First-principles data

Calculations on TiCr2Ni9 [I4/mmm] with r2SCAN meta-GGA yield a crystallographic density Dx of 8.48 g/cm3, a signed distance to the hull of all other phases (positive above) of 32 meV/atom, a cohesive energy Ec of 4.58 eV atom⁻¹ and a DOS at the Fermi level of 0.89 per eV per atom.
With r2SCAN+rVV10, we obtain for rhombohedral InSbS2 [R-3m, No. 166] a G of 19 GPa and a tensile modulus of 52 GPa.